Simulation summary

crystal  symmetry  system  functional  remark  result
orthorhombic Ti2MoNi  Cmmm  -  DFT (r2SCAN)  -  lattice constant a 4.396 Å; lattice constant b 4.400 Å; lattice constant c 6.032 Å; density 7.127 g/cm³; mean distance to the nearest neighbour 2.662 Å; mean distance from Ti to its 14 nearest neighbours 2.843 Å
rhombohedral InB4N2As3  R3m  -  DFT-PBEsol  -  formation energy 0.09 eV/atom
rhombohedral MgMn2Zn4O7  R3m  lattice parameters set to MgCd2Zn4O7 values  DFT (r2SCAN)  -  magnetic moment 0.71 μB/atom
Sr5MgSe4S2  C2/m  -  r2SCAN+D4  doubtful  electron effective mass 0.41 m_e
trigonal KLiPdCl6  P312  -2.4% isotropic strain within the (11-20) plane  mBEEF  -  volume 26.1 Å³/atom
cubic LiTaIrGa  F-43m  -  r2SCAN50  -  calculated smallest direct gap 4.241 eV
cubic Tl2VF6  Fm-3m  +1.6% uniaxial deformation along [111], cell otherwise fixed  PBEsol+DMFT  -  largest lasting moment of a d shell in the paramagnet 0.977 μB; largest instantaneous moment of a d shell 1.389 μB
orthorhombic ScZr4Tl  Cmmm  -  hybrid DFT (HSE06)  without LO-TO splitting  highest zone-center phonon 219 cm-1